Simulation summary

* Hg₂ZnTe₃ (mercury zinc telluride) in Imm2, +0.75% biaxial strain in the (010) plane: LDA longest distance from Zn to its first shell of neighbours 2.639 Å, strain normal to the (010) plane -0.693 %
* Lu2ScInN4 in R3m: PBE volume 12.7 Å³/atom
* ScInN2 in P4/nmm: PET-OMAD-S (machine-learned potential) bulk modulus 183 GPa
* L12 Pt₃Zn in Pm-3m: RPBE density of states within about 0.2 eV of the Fermi level 0.931 states/eV per atom, mean Fermi velocity 4.190 10⁵ m/s
* Ag2 Ba2 Bi1 P1 in P-6m2: PBE (remark: doubtful) density of states within about 0.2 eV of the Fermi level 0.088 states/eV per atom
* Mn₂Fe₂PtNi₅ intermetallic in P4mm, -1% uniaxial strain along [001]: PBE mean transverse strain 0.450 %
* InGa₂AlO₆ (indium gallium aluminum oxide) in R3, -2% uniaxial strain along [0001]: mBJ computed band gap 4.41 eV
* NbMo3S8 in Imm2: GFN1-xTB (tight binding) density of states within about 0.4 eV of the Fermi level 0.328 states/eV per atom
* 1T-GeSe2 in P-3m1, on the lattice of SnSe2: PBE (remark: doubtful) density of states within about 0.2 eV of the Fermi level 0.361 states/eV per atom
* t-HfO₂: GW (G0W0@PBE) computed band gap 6.35 eV [lab value: HfO2 (phase not stated): band gap = 5.68 eV]
* Ga3 In1 S1 Se3 in P3m1, +2.25% biaxial strain in the (0001) plane: PBE+D3(BJ) volume 25.6 Å³/atom
* Ba₃ZrTi₂O₉ (barium zirconium titanium oxide) in Amm2, +1% biaxial strain in the (001) plane: PET-OMAD-S (machine-learned potential) energy relative to the unstrained cell 2.713 meV/atom, mean in-plane stress, positive in tension 3.208 GPa
* Fe1 O6 Pb2 Sb1 in P4/mmm, at 4 GPa: r2SCAN magnetic moment 0.50 μB/atom
* BaSrRu₂O₆ (barium strontium ruthenium oxide) in Imm2: MACE-MPA-0 (machine-learned potential) lowest optical phonon at the zone centre (negative if imaginary) -30.83 cm⁻¹
* Mo1 Se4 Te4 W3 in Pmm2, -1.5% biaxial strain in the (010) plane: PET-OMat-S+D3(BJ) (machine-learned potential) energy relative to the unstrained cell 5.349 meV/atom, mean in-plane stress, positive in tension -2.575 GPa
* Ca₂Ni₇P₄ (calcium nickel phosphide) in Pmn2₁: PBE magnetic moment 0.00 μB/atom
* ordered Cd₀.₆Hg₀.₄Se in I-4m2, -3.6% biaxial strain in the (110) plane, other dimensions held: Stillinger-Weber (force field) energy relative to the unstrained cell 28.55 meV/atom, mean in-plane stress, positive in tension -4.873 GPa
* AlSb (aluminum antimonide) in P6₃/mmc: HSEsol computed band gap 0.00 eV [lab value: AlSb (zincblende, F-43m): band gap = 1.58 eV (300 K)]
* LaAu2Si2 in I4/mmm, -1.5% biaxial strain in the (001) plane, other dimensions held: r2SCAN mean distance to the nearest neighbour 2.614 Å, shortest distance from Au to its first shell of neighbours 2.562 Å, longest distance from Au to its first shell of neighbours 2.562 Å
* GeC2O6 in C222: LDA (remark: doubtful) hole mass (harmonic mean over directions) 2.287 m_e
* HfZr2CN2 in Imm2, +1.8% shear strain between [010] and [100]: PBEsol density of states within about 0.2 eV of the Fermi level 0.279 states/eV per atom, energy relative to the unstrained cell 1.970 meV/atom, shear stress 2.912 GPa
* LaFeGa₂O₆ (lanthanum iron gallium oxide) in I-42m: PBE+U computed band gap 1.48 eV
* SnGe3O8 in P2, -2% uniaxial strain along [001]: optB88-vdW energy relative to the unstrained cell 3.573 meV/atom, uniaxial stress, positive in tension -5.610 GPa
* C3 Si1 Sn6 in R3m: vdW-DF2 density of states within about 0.2 eV of the Fermi level 0.452 states/eV per atom